Calculated properties

At the DFT-HSE06 level, a defect pair of a C substitutional on Al and an Al vacancy (C_Al–V_Al) in sapphire (alumina) (charge +3, spin 5/2, about C1 symmetry) shows a net unpaired spin on all aluminum atoms combined of -0.09 electrons, a net unpaired spin on all carbon atoms combined of 0.00 electrons and a net unpaired spin on all oxygen atoms combined of 5.09 electrons.